First-principles data

With v2-sregTM, we obtain for the (110) half-Heusler HoNiBi surface (4.5 Å film) a DOS within ~0.2 eV of E_F of 1.281 states/eV per atom, a spin polarization near E_F of -80.50 % and a highest spin magnetic moment among all atomic sites of 3.793 μ_B.

Calculations on the (110) Sr4Mg3Ag surface (space group P4/mmm) (5.7 Å film) with r²SCAN (remark: doubtful) yield a DOS within ~0.2 eV of E_F of 0.986 states/eV per atom.